Calculated properties

Al2 O6 W1 (P-31m) by GGA-PBEsol → elastic stiffness c13 167.9 GPa, elastic stiffness c33 431.5 GPa, elastic stiffness c44 218.3 GPa, Poisson's ratio (Hill) 0.226, polycrystalline longitudinal sound velocity 8.584 km s⁻¹, aggregate shear-wave velocity V_S 5.110 km s⁻¹
Be3 Cd1 S1 Te3 (R3m) by GGA-PBEsol → elastic stiffness c13 38.25 GPa, elastic stiffness c33 113.8 GPa, elastic stiffness c44 27.79 GPa, Poisson's ratio (Hill) 0.281, polycrystalline longitudinal sound velocity 4.442 km s⁻¹, aggregate shear-wave velocity V_S 2.451 km s⁻¹
Rh2CuAl (P4mm) by GGA-PBEsol → elastic stiffness c13 194.7 GPa, elastic stiffness c33 239.1 GPa, elastic stiffness c44 145.8 GPa, Drude ħω_p (rms average over x, y and z) 4.682 eV, intraband plasma energy for polarisation parallel to the basal plane 5.329 eV, c-axis Drude plasma frequency 2.992 eV
Gd2 In3 La1 (P4/mmm) by r²SCAN → elastic stiffness c13 48.47 GPa, elastic stiffness c33 91.11 GPa, elastic stiffness c44 49.39 GPa, largest local magnetic moment (spin contribution) 7.388 Bohr magnetons, Poisson's ratio (Hill) 0.262, polycrystalline longitudinal sound velocity 3.438 km s⁻¹
Al3 As2 Sb1 (I-4m2) by GGA-PBEsol → elastic stiffness c13 48.71 GPa, elastic stiffness c33 95.22 GPa, elastic stiffness c44 45.07 GPa, Poisson's ratio (Hill) 0.269, Vickers hardness (empirical model) 5.325 GPa, polycrystalline longitudinal sound velocity 5.333 km s⁻¹
Mg4CdS5 (R3m) by GGA-PBEsol → elastic stiffness c13 40.67 GPa, elastic stiffness c33 94.92 GPa, elastic stiffness c44 15.62 GPa, Poisson's ratio (Hill) 0.361, polycrystalline longitudinal sound velocity 5.568 km s⁻¹, aggregate shear-wave velocity V_S 2.593 km s⁻¹
Cd4 S4 Te1 Zn1 (I-4) by GGA-PBEsol → elastic stiffness c13 51.35 GPa, elastic stiffness c33 73.91 GPa, elastic stiffness c44 27.00 GPa, Poisson's ratio (Hill) 0.354, polycrystalline longitudinal sound velocity 4.057 km s⁻¹, aggregate shear-wave velocity V_S 1.926 km s⁻¹
Al6P5As (P-4m2) by GGA-PBEsol → elastic stiffness c13 64.23 GPa, elastic stiffness c33 124.0 GPa, elastic stiffness c44 57.87 GPa, Poisson's ratio (Hill) 0.275, Vickers hardness (empirical model) 6.735 GPa, polycrystalline longitudinal sound velocity 7.437 km s⁻¹
Ca1 Cs1 H4 Rb1 (I4mm) by r²SCAN → elastic stiffness c13 7.46 GPa, elastic stiffness c33 31.83 GPa, elastic stiffness c44 7.89 GPa, Poisson's ratio (Hill) 0.229, polycrystalline longitudinal sound velocity 3.423 km s⁻¹, aggregate shear-wave velocity V_S 2.030 km s⁻¹
Ca1 Mn1 P2 V1 (I-4m2) by GGA-PBEsol → elastic stiffness c13 59.09 GPa, elastic stiffness c33 63.89 GPa, elastic stiffness c44 69.56 GPa, largest local magnetic moment (spin contribution) 2.077 Bohr magnetons, Poisson's ratio (Hill) 0.254, polycrystalline longitudinal sound velocity 5.508 km s⁻¹
Al1 C1 V2 (R-3m) by GGA-PBEsol → elastic stiffness c13 96.40 GPa, elastic stiffness c33 329.1 GPa, elastic stiffness c44 34.11 GPa, Drude ħω_p (rms average over x, y and z) 3.807 eV, intraband plasma energy for polarisation parallel to the basal plane 3.800 eV, direction-averaged ρλ 10.86 10⁻¹⁶ Ω m²
Fe2 Mo1 N1 Sc1 (P4/mmm) by GGA-PBEsol (remark: not the ground state) → elastic stiffness c13 118.5 GPa, elastic stiffness c33 460.9 GPa, elastic stiffness c44 67.11 GPa, largest local magnetic moment (spin contribution) 1.769 Bohr magnetons, Poisson's ratio (Hill) 0.337, polycrystalline longitudinal sound velocity 6.337 km s⁻¹